Calculated properties

PET-OMat-S (machine-learned potential) predicts that trigonal Ag3AlGa2Se6 in P31m (remark: doubtful: the cell and its end members may not have kept one structure) has a ΔE_mix vs. P3m1 AgAlSe2 and P3m1 AgGaSe2 of 0.943 meV atom⁻¹.